DFT results

compound & case & theory & remark & ΔZPE of activation from the adsorbed state [eV] & zero-point correction to the apparent activation barrier, measured from the separated reactants [eV] & ZPE correction to the adsorption energy before reaction [eV] & ZPE(separated products) − ZPE(separated reactants) [eV] \\
\hline
a-SiO2 with 4.1 F/nm² & ligand transfer F* + HI → I* + HF, which hands I to a top Si atom (originally bonded to 3 O and 1 F), 1.45 nm^2 surface supercell & r2SCAN+rVV10 & one patch of a glass that a learned potential made; the surface is metastable, as it has a lower form & 0.00 & 0.03 & 0.03 & 0.04 \\